Computed values

formula & space group & theory & result \\
\hline
In$_5$As$_3$Se$_3$ & Pmm2 & r2SCAN+rVV10 & root-mean-square displacement of In along one axis at 0 K 0.043 Å; root-mean-square displacement of As along one axis at 0 K 0.044 Å; root-mean-square displacement of Se along one axis at 0 K 0.049 Å \\
defect chalcopyrite cobalt thiogallate & - & r2SCAN meta-GGA & root-mean-square displacement of Co along one axis at 0 K 0.046 Å; root-mean-square displacement of Ga along one axis at 0 K 0.043 Å; root-mean-square displacement of S along one axis at 0 K 0.051 Å \\
YBiTe3 & R3m & r2SCAN+rVV10 & root-mean-square displacement of Y along one axis at 0 K 0.042 Å; root-mean-square displacement of Bi along one axis at 0 K 0.038 Å; root-mean-square displacement of Te along one axis at 0 K 0.040 Å \\
CaBi$_2$MnO$_6$ & R3 & r2SCAN+U & root-mean-square displacement of Ca along one axis at 0 K 0.044 Å; root-mean-square displacement of Bi along one axis at 0 K 0.033 Å; root-mean-square displacement of Mn along one axis at 0 K 0.036 Å; root-mean-square displacement of O along one axis at 0 K 0.060 Å \\
MgPtTaO$_6$ & P4$_2$nm & r2SCAN meta-GGA & root-mean-square displacement of Mg along one axis at 0 K 0.049 Å; root-mean-square displacement of Pt along one axis at 0 K 0.024 Å; root-mean-square displacement of Ta along one axis at 0 K 0.030 Å; root-mean-square displacement of O along one axis at 0 K 0.054 Å \\
LaO(O$_2$) & Cmcm & r2SCAN meta-GGA & root-mean-square displacement of La along one axis at 0 K 0.033 Å; root-mean-square displacement of O along one axis at 0 K 0.064 Å \\
antarcticite (CaCl$_2$·6H$_2$O) & - & r2SCAN+rVV10 & root-mean-square displacement of Ca along one axis at 0 K 0.053 Å; root-mean-square displacement of O along one axis at 0 K 0.075 Å; root-mean-square displacement of H along one axis at 0 K 0.152 Å; root-mean-square displacement of Cl along one axis at 0 K 0.066 Å \\
Ba$_2$BiInSe$_5$ & Cmc2$_1$ & r2SCAN+rVV10 & root-mean-square displacement of Ba along one axis at 0 K 0.041 Å; root-mean-square displacement of Bi along one axis at 0 K 0.037 Å; root-mean-square displacement of In along one axis at 0 K 0.042 Å; root-mean-square displacement of Se along one axis at 0 K 0.046 Å \\
Hg$_2$CdS$_3$ & Cmc2$_1$ & r2SCAN+rVV10 & root-mean-square displacement of Hg along one axis at 0 K 0.049 Å; root-mean-square displacement of Cd along one axis at 0 K 0.048 Å; root-mean-square displacement of S along one axis at 0 K 0.055 Å \\
ordered Cd$_{0.5}$Zn$_{0.5}$S & Cm & r2SCAN meta-GGA & root-mean-square displacement of Cd along one axis at 0 K 0.045 Å; root-mean-square displacement of Zn along one axis at 0 K 0.049 Å; root-mean-square displacement of S along one axis at 0 K 0.051 Å \\
ordered AgGaTe$_{1.5}$Se$_{0.5}$ & C2 & r2SCAN+rVV10 & root-mean-square displacement of Ag along one axis at 0 K 0.054 Å; root-mean-square displacement of Ga along one axis at 0 K 0.046 Å; root-mean-square displacement of Te along one axis at 0 K 0.042 Å; root-mean-square displacement of Se along one axis at 0 K 0.046 Å \\
ZnSnAsP & R3m & r2SCAN meta-GGA & root-mean-square displacement of Zn along one axis at 0 K 0.049 Å; root-mean-square displacement of Sn along one axis at 0 K 0.039 Å; root-mean-square displacement of As along one axis at 0 K 0.042 Å; root-mean-square displacement of P along one axis at 0 K 0.050 Å \\